Computed values

1. C on Si's site near the interface of nitrided SiO2 on the polar faces of 4H-SiC, 0.7 Å into the 4H-SiC from interface 1, the Si face, (0001), of 4H-SiC against nitrided SiO2, at a site bonded to 3 C + 1 N: TASK (remark: one site in one model; the same calculation in HSE06 missed its lab check) transition level above valence band of 4H-SiC (+1/0) 0.04 eV, transition level above valence band of 4H-SiC (0/-2) 2.54 eV